Calculated properties

* ScCuGa5 (P4/mmm, tetragonal): DFT (r2SCAN) scandium 3d occupation number per atom 2.1, scandium 3d band centre (filled states only, Fermi level at zero) -2.56 eV, copper 3d occupation number per atom 9.6, copper 3d band centre (filled states only, Fermi level at zero) -4.33 eV, gallium 4s occupation number per atom 1.1, gallium 4s band centre (filled states only, Fermi level at zero) -6.67 eV
* Mg2AgAu4Al (R-3m, rhombohedral): DFT (r2SCAN) silver 4d occupation number per atom 9.9, silver 4d band centre (filled states only, Fermi level at zero) -4.87 eV, gold 5d occupation number per atom 9.8, gold 5d band centre (filled states only, Fermi level at zero) -5.18 eV, aluminum 3p occupation number per atom 2.9, aluminum 3p band centre (filled states only, Fermi level at zero) -4.20 eV
* Sr2In5Sn4 (C2/m, monoclinic): DFT (r2SCAN) tin 5p occupation number per atom 2.8, tin 5p band centre (filled states only, Fermi level at zero) -2.50 eV
* SrMgInGe2 (I-4m2, tetragonal): DFT (r2SCAN) indium 5s occupation number per atom 1.2, indium 5s band centre (filled states only, Fermi level at zero) -6.28 eV, indium 5p occupation number per atom 2.4, indium 5p band centre (filled states only, Fermi level at zero) -3.77 eV, germanium 4s occupation number per atom 1.6, germanium 4s band centre (filled states only, Fermi level at zero) -8.31 eV
* C14H12N2O4 (P-1, triclinic): r²SCAN+rVV10 nitrogen 2p occupation number per atom 3.6, nitrogen 2p band centre (filled states only, valence band top at zero) -2.92 eV
* PtAgAu2 (P4/mmm): DFT (r2SCAN) platinum 5d occupation number per atom 9.2, platinum 5d band centre (filled states only, Fermi level at zero) -2.54 eV, silver 4d occupation number per atom 9.9, silver 4d band centre (filled states only, Fermi level at zero) -4.59 eV, gold 5d occupation number per atom 9.7, gold 5d band centre (filled states only, Fermi level at zero) -4.32 eV
* C14H11ClN2OS (P-1, triclinic): r²SCAN+rVV10 carbon 2p occupation number per atom 2.7, carbon 2p band centre (filled states only, valence band top at zero) -5.19 eV, hydrogen 1s occupation number per atom 0.7, hydrogen 1s band centre (filled states only, valence band top at zero) -6.43 eV, oxygen 2p occupation number per atom 4.6, oxygen 2p band centre (filled states only, valence band top at zero) -3.99 eV
* (H3O)2UF6 (C2/m, monoclinic): r²SCAN+rVV10 uranium 6d occupation number per atom 1.1, uranium 6d band centre (filled states only, valence band top at zero) -6.27 eV, uranium 5f occupation number per atom 2.7, uranium 5f band centre (filled states only, valence band top at zero) -1.39 eV, oxygen 2p occupation number per atom 5.0, oxygen 2p band centre (filled states only, valence band top at zero) -8.25 eV
* Y4AgIn3 (P4/mmm, tetragonal): DFT (r2SCAN) yttrium 4d occupation number per atom 2.1, yttrium 4d band centre (filled states only, Fermi level at zero) -1.94 eV, silver 4d occupation number per atom 9.7, silver 4d band centre (filled states only, Fermi level at zero) -5.26 eV, indium 5s occupation number per atom 1.2, indium 5s band centre (filled states only, Fermi level at zero) -5.80 eV
* TiNbAs2 (P-3m1, trigonal): DFT (r2SCAN) titanium 3d occupation number per atom 2.9, titanium 3d band centre (filled states only, Fermi level at zero) -2.22 eV, niobium 4d occupation number per atom 4.3, niobium 4d band centre (filled states only, Fermi level at zero) -2.82 eV, arsenic 4s occupation number per atom 1.5, arsenic 4s band centre (filled states only, Fermi level at zero) -11.68 eV
* C8H6BrNS2 (P2_1, monoclinic): r²SCAN+rVV10 carbon 2p occupation number per atom 2.7, carbon 2p band centre (filled states only, valence band top at zero) -5.35 eV, hydrogen 1s occupation number per atom 0.6, hydrogen 1s band centre (filled states only, valence band top at zero) -5.89 eV, nitrogen 2p occupation number per atom 3.6, nitrogen 2p band centre (filled states only, valence band top at zero) -4.03 eV
* ScNiPtGa (P-6m2): DFT (r2SCAN) scandium 3d occupation number per atom 1.8, scandium 3d band centre (filled states only, Fermi level at zero) -2.35 eV, nickel 3d occupation number per atom 8.9, nickel 3d band centre (filled states only, Fermi level at zero) -1.68 eV, platinum 5d occupation number per atom 9.0, platinum 5d band centre (filled states only, Fermi level at zero) -3.78 eV
* Cm(SO4)F (Pnma): DFT (r2SCAN) oxygen 2p occupation number per atom 4.8, oxygen 2p band centre (filled states only, valence band top at zero) -3.27 eV, fluorine 2p occupation number per atom 5.5, fluorine 2p band centre (filled states only, valence band top at zero) -2.81 eV
* Zr2Rh5Si3 (Cmc2_1, orthorhombic): DFT (r2SCAN) zirconium 4d occupation number per atom 3.0, zirconium 4d band centre (filled states only, Fermi level at zero) -2.94 eV, rhodium 4d occupation number per atom 8.3, rhodium 4d band centre (filled states only, Fermi level at zero) -3.26 eV, silicon 3p occupation number per atom 2.8, silicon 3p band centre (filled states only, Fermi level at zero) -4.32 eV
* Cr2O2ClF (Pmm2, orthorhombic): r²SCAN+U+rVV10 fluorine 2p occupation number per atom 5.6, fluorine 2p band centre (filled states only, valence band top at zero) -4.85 eV
* La2MgAu4Sn3 (P-4m2, tetragonal): DFT (r2SCAN) tin 5s occupation number per atom 1.5, tin 5s band centre (filled states only, Fermi level at zero) -7.82 eV, tin 5p occupation number per atom 3.1, tin 5p band centre (filled states only, Fermi level at zero) -3.09 eV